DFT results

amorphous 1:3:2 indium-gallium-zinc oxide, O atom (bonded to 2 Ga and 1 Zn; 3.40 Å from the defect) at an O vacancy (charge 0; the missing O was bonded to 1 In and 2 Zn; nearest metals Zn at 1.8 Å, In at 1.8 Å, Zn at 1.8 Å, In at 3.4 Å and In at 3.4 Å) by HSE06 on r²SCAN geometries (remark: such values missed their lab check; a learned potential made the glass) => quadrupole coupling C_Q of ¹⁷O 5.09 MHz